In_Hf defect near the interface between amorphous HfO2 and the amorphous In3GaZn2O8 beneath it, 0.7 Å from interface 2 in a-HfO2, coordinated by 8 O
functional: r2SCAN
remark: one site in one model; a metastable level in HSE06; the glass itself may hold the carrier; the same calculation in HSE06 missed its lab check
Fermi level above the amorphous In3GaZn2O8 VBM at which charge states 0 and -1 have equal formation energy: 0.27 eV